Simulation summary

r2SCAN meta-GGA gives Er2Os3Ga10 [P4/mbm, tetragonal] (remark: 4f levels left out) a calculated band gap of 0.0 eV.
r²SCAN+rVV10 predicts that Rb2NdYS4 [P2/m, monoclinic] has a mean electron effective mass of 0.58 electron masses.
HSE06 hybrid DFT predicts that CsNaAgAs [P21/m] has a calculated least direct gap of 1.69 eV and a calculated band gap with spin-orbit coupling of 1.35 eV.
r²SCAN+rVV10 gives ordered SnSe1.5S0.5 [Pm, monoclinic] a field gradient Vzz (S) of -5.82 ×10²¹ V/m², a field gradient's asymmetry (S) of 0.15, a quadrupole coupling size (S) of 9.76 MHz and a highest NQR line (S) of 4.90 MHz.
r2SCAN meta-GGA gives Ti2Mn3Si [P63/mmc, hexagonal] a resistivity times mean free path along worst axis of 21.6 ×10⁻¹⁶ Ω m² and a spin polarisation of current of 34 %.
r2SCAN meta-GGA gives GdMg2Ag [Fm-3m, cubic] a shear modulus of 21.2 GPa, a Young's modulus of 55.8 GPa, a Poisson ratio of 0.31, a density of 5.92 g/cm³, a hydrostatic bulk modulus of 50.1 GPa and a universal anisotropy index of 0.43.
r2SCAN meta-GGA predicts that BaIn(BF4)F2 [P1, triclinic] has a field gradient Vzz (Ba) of 10.8 ×10²¹ V/m², a field gradient's asymmetry (Ba) of 0.37, a quadrupole coupling size (Ba) of 61.8 MHz, a highest NQR line (Ba) of 31.6 MHz, a field gradient Vzz (In) of -14.5 ×10²¹ V/m² and a field gradient's asymmetry (In) of 0.78.
r2SCAN meta-GGA predicts that Sc5Sn4 [P63/mcm, hexagonal] has a states at the Fermi level per eV per atom of its element (Sc 3d) of 0.85, a states at the Fermi level per eV per atom of its element (Sn 5s) of 0.012 and a states at the Fermi level per eV per atom of its element (Sn 5p) of 0.32.
r2SCAN meta-GGA predicts that Bi3Zn2Ta3O14 [R-3m, rhombohedral] has a quadrupole coupling size (Ta) of 1273 MHz and a highest NQR line (Ta) of 256 MHz.
r²SCAN+rVV10 shifted to the HSE06 gap gives C8H14CdCl2N6O2 [P-1, triclinic] a refractive index at long wavelengths of 1.69, an electronic permittivity of 2.87, a refractive index at 589 nm of 1.72, a birefringence at long wavelengths of 0.149, a birefringence at 589 nm of 0.161 and a Abbe number of 39.
r2SCAN meta-GGA predicts that CrFe5Pt6 [Cmmm, orthorhombic] has a magnetisation of 1.00 T and a spin polarisation at Fermi level of -56 %.
r²SCAN+rVV10 predicts that Eu2GeI6 [P-31m] has a site moments (Eu) of 6.92 μB.